{"compound": "LaHfAgN", "space_group": "No. 63", "method": "r²SCAN", "E_form [eV/atom]": -1.1}
{"compound": "Zn4NiAuGa2", "space_group": "No. 123", "method": "HSE", "remark": "doubtful: it includes the strain energy of another functional's geometry", "E_form [eV/atom]": -0.1}
{"compound": "Ba2Hg2AsSbF2", "space_group": "No. 99", "method": "PET-MAD-S 1.6 (machine-learned potential)", "E_form [eV/atom]": -1.9}
{"compound": "MnGeI4", "space_group": "No. 12", "method": "r2SCAN+rVV10", "E_form [eV/atom]": -0.8}
{"compound": "Cs3RbF4", "space_group": "No. 229", "method": "rev-vdW-DF2", "E_form [eV/atom]": -2.7}
{"compound": "Lu3In5", "space_group": "Cmmm", "method": "HSE", "E_form [eV/atom]": -0.4}
{"compound": "AsSb", "space_group": "No. 11", "method": "vdW-DF3-opt1", "remark": "doubtful: it includes the strain energy of another functional's geometry", "E_form [eV/atom]": 0.1}
{"compound": "Sb4N6O", "space_group": "No. 58", "method": "GGA-PBEsol", "E_form [eV/atom]": 0.7}
{"compound": "In4NAsBi2", "space_group": "No. 156", "method": "PET-OMat-S (machine-learned potential)", "E_form [eV/atom]": 0.2}
{"compound": "SnSi4CGe4", "space_group": "No. 119", "method": "MACE-MPA-0 (machine-learned potential)", "E_form [eV/atom]": 0.2}
{"compound": "CuScTe2", "space_group": "P-4m2", "method": "HSE06+D3(BJ)", "remark": "doubtful: it includes the strain energy of another functional's geometry", "E_form [eV/atom]": -0.8}
{"compound": "CaAu4Hg2", "space_group": "No. 139", "method": "GGA-PBEsol", "E_form [eV/atom]": -0.3}